DFT results

Calculations on a complex of an O-for-N substitution and a C-for-N substitution in w-AlN (charge -1, spin 1/2, about Cs symmetry, nucleus: Al with 3 N at 1.90 to 1.95 Å and 1 O at 2.02 Å, with the most spin, mean of 2 alike) with DFT-HSE06 (remark: this charge is never the stable one) yield a ²⁷Al nuclear quadrupole coupling constant (NQCC) of 8.48 MHz, a η_EFG of 0.07, a net unpaired spin inside the atomic Voronoi polyhedron of 0.212 electrons, a spin-up minus spin-down s occupation in the atom's PAW sphere of 0.023 electrons, a p-orbital spin population in the atom's PAW sphere of 0.039 electrons and a d-orbital spin population in the atom's PAW sphere of 0.014 electrons.